Computed values

At the r2SCAN-D4/SMD//B3LYP-D4 level, Ge–H bond scission in GeH3-H by F⁻(aq) (microsolvated by 3 additional H2O, c(etchant) = 1 mol/L, direct path without an adduct) (remark: this method missed its lab check) shows a ΔG of the reactant complex vs. separated reactants (25 °C) of 29.3 kJ mol⁻¹, an activation free energy ΔG‡ for Ge–H scission with Ge–F bond formation and H transfer at 25 °C (referenced to infinitely separated reactants) of 151.9 kJ mol⁻¹ and a free energy of the product complex with respect to the isolated reactants at 25 °C of 39.4 kJ mol⁻¹.

At the ωB97M-V//ωB97X-D3(BJ) level, gaseous TaF2Cl2 (name: dichlorodifluorotantalum) shows a change in cation energy upon geometry optimization from the neutral structure of -0.88 eV and an E(anion, optimized) − E(anion, neutral geometry) of -1.04 eV.

At the optB88-vdW//r2SCAN+rVV10 level, (1-ethyl-1,4-cyclohexadiene)(ethylbenzene)ruthenium adsorbed on a full inhibitor layer of butanal (bound by butanal → C4H8O*; 0.9 per nm²) on amorphous Si3N4 with 4.3 NH2 and 4.3 NH per 100 Å² of surface (cell footprint 1.16 nm²) (remark: not checked against measurements; one patch of a glass that a learned potential made; the slab has a lower form) shows an adsorption energy for molecular (undissociated) adsorption, negative if favourable of -1.30 eV.

According to r2SCAN on r2SCAN+rVV10 geometries, reacted Hf(OEt)4 (split into C6H15HfO3 (on O) and C2H5O (on Si)) on a-SiO2 (4.1 OH/nm²) (coverage = 0.34/nm2) (remark: one small patch, and a learned potential made the glass; the surface is metastable, as it has a lower form; other products may be lower) has a vacuum level (VL) shift due to the adsorbate, referenced to the adsorbate-free surface of -0.19 eV.

According to PBEsol, polar orthorhombic (Pca21) HfO2 with Sc on 6.25% of the cation sites and compensating vacancies on 1.56% of the O sites ((111) film at -3% biaxial strain, one quasi-random Hf30Sc2O63 cell, single domain, axis 1 the long one and 3 along the polarization as counted from fluorite) (remark: not checked against measurements) has an effective thin-film piezoelectric coefficient d33,f (substrate-clamped, along the surface normal) of -2.94 pm/V.

According to HSE06-D3//r2SCAN+rVV10, pyridine adsorbed on Si(111), with one CH3 on each top Si atom (intact molecule, surface coverage 0.87 nm^-2) (remark: not checked against measurements) has an adsorption energy (negative if bound) of -0.35 eV.

At the HSE06 on r2SCAN geometries level, an O atom (bonded to 3 Ga; 2.88 Å from the defect) at an O vacancy (charge +2; the missing O was bonded to 1 In and 2 Ga; nearest metals In at 1.8 Å, Ga at 2.1 Å, Ga at 2.9 Å, Zn at 3.2 Å and Ga at 3.3 Å) in amorphous oxide with a metal composition of In:Ga:Zn = 1:2:1 (remark: such values missed their lab check; a learned potential made the glass) shows an electric quadrupole coupling constant C_Q of the O-17 nucleus of 3.47 MHz.

According to PBEsol, L12 ScIn3 has a unit cell dimension a of 4.451 Å. Experiment gives it a = 4.477 Å (Cu3Au type).